## Au6AlSi (gold aluminum silicide) (P-1, No. 2)
r2SCAN results
ρ: 14.42 g/cm³
energy relative to competing phases: 51 meV/atom
energy of cohesion: 3.69 eV/atom
DOS at the Fermi level: 0.26 per eV per atom

## CaTiVCoCu (Cmcm, No. 63)
r2SCAN results
ρ: 4.95 g/cm³
energy relative to competing phases: 196 meV/atom
energy of cohesion: 4.02 eV/atom
DOS at the Fermi level: 0.59 per eV per atom

## Bi2Mn3O9 (bismuth manganese oxide) (I23, No. 197)
r2SCAN+U results
ρ: 7.02 g/cm³
energy relative to competing phases: 123 meV/atom

## SnMoSe5 (tin molybdenum selenide) (P1, No. 1)
r2SCAN+rVV10 results
ρ: 5.48 g/cm³
energy relative to competing phases: 64 meV/atom

## Sc3TiMnP5 (scandium titanium manganese phosphide) (R3m, No. 160)
r2SCAN+rVV10 results
ρ: 3.81 g/cm³
energy relative to competing phases: 32 meV/atom
energy of cohesion: 5.25 eV/atom
DOS at the Fermi level: 0.28 per eV per atom

## RhTaMoO7 (rhodium tantalum molybdenum oxide) (Cc, No. 9)
r2SCAN+rVV10 results
ρ: 7.28 g/cm³
energy relative to competing phases: 14 meV/atom
energy of cohesion: 6.18 eV/atom

## Na6Cd2O2(O2)3 (R3m)
r2SCAN results
ρ: 3.97 g/cm³
energy relative to competing phases: 45 meV/atom
energy of cohesion: 3.12 eV/atom

## FeRu2B (P63/mmc)
r2SCAN results
ρ: 9.56 g/cm³
energy relative to competing phases: 111 meV/atom
energy of cohesion: 5.93 eV/atom
DOS at the Fermi level: 0.58 per eV per atom

## ordered In0.25Al0.75N (P2_1, No. 4)
r2SCAN results
ρ: 4.54 g/cm³
energy relative to competing phases: 35 meV/atom
energy of cohesion: 5.25 eV/atom

## CuGa2O4 (copper gallium oxide) (Imma, No. 74)
r2SCAN+U results
ρ: 6.17 g/cm³
energy relative to competing phases: 26 meV/atom
experiment: CuGa2O4 (spinel, Fd-3m): density 6.17 g/cm³ (X-ray density)

## LaNiSb (P63/mmc)
r2SCAN results
ρ: 7.42 g/cm³
energy relative to competing phases: 55 meV/atom
energy of cohesion: 4.68 eV/atom
DOS at the Fermi level: 0.34 per eV per atom

## MoAu3P2 (P21/m), no spin
r2SCAN+rVV10 results
ρ: 12.07 g/cm³
energy of cohesion: 4.33 eV/atom
DOS at the Fermi level: 0.179 per eV per atom

## Be2Sb2O7 (P-1, No. 2)
PBEsol results
ρ: 5.45 g/cm³
energy relative to competing phases: -22 meV/atom

## Bi2CoO5 (bismuth cobalt oxide) (P2_1/c, No. 14)
r2SCAN+U+rVV10 results
ρ: 8.90 g/cm³
energy relative to competing phases: 25 meV/atom

## Hf(CO3)2 (P21/c)
r2SCAN+rVV10 results
ρ: 4.61 g/cm³
energy relative to competing phases: 15 meV/atom
energy of cohesion: 6.55 eV/atom

## ScP (F-43m)
r2SCAN+rVV10 results
ρ: 2.45 g/cm³
energy of cohesion: 5.01 eV/atom
experiment: ScP (Fm-3m): cohesive energy 1062 kJ/mol, or 5.503 eV per atom (heats of formation); ScP (NaCl type, Fm-3m): density 3.365 g/cm³ (powder, x-ray density)